First-principles data

| compound | symmetry | method | result |
|---|---|---|---|
| PdSe4S2Br2 | P-1, no. 2 | r2SCAN+rVV10 | CBM effective mass 1.00 m_e |
| L12 NbZn3 | Pm-3m | r2SCAN | color coordinate L* 67; a* value 3; CIE b* -5; chroma C* 6 |
| ZrFe3B2 | P6/mmm, no. 191 | r2SCAN | B_0 188 GPa |
| LiAc2WO6 | P21/c, no. 14 | r2SCAN+U shifted to the HSE06 gap | long-wavelength limit of the optical refractive index n_∞ 2.22; ε_inf 4.92; n(589 nm) 2.34; long-wavelength Δn 0.021; birefringence value (Δn) at λ = 589 nm 0.274; energy at which direct absorption first reaches 1 per micrometre 1.71 eV |